First-principles data

With DFT-PBEsol, we obtain for NbPd intermetallic (Pmma) a K_0 of 213 GPa. With DFT-PBEsol, we obtain for As1 Cd4 P7 (P2) a K_0 of 53 GPa. With DFT-PBEsol, we obtain for BaSnF6 (barium tin fluoride) (R-3m) a K_0 of 55 GPa. With MACE-MPA-0 (machine-learned potential), we obtain for Sc2HfInC (scandium hafnium indium carbide) (P4/mmm) a K_0 of 113 GPa. Calculations on Al1 Cu2 In1 S1 Se3 (P1) with MACE-MPA-0+D3(BJ) (machine-learned potential) yield a K_0 of 68 GPa. Calculations on In2Ga2AlSb5 (indium gallium aluminum antimonide) (I-4m2) with DFT-r2SCAN yield a K_0 of 49 GPa. Calculations on Cd2Mg3ZnS6 (cadmium magnesium zinc sulfide) (P1) with DFT-PBEsol yield a K_0 of 62 GPa. Calculations on ScInY2N4 (scandium indium yttrium nitride) (C2/m) with HISS yield a K_0 of 196 GPa.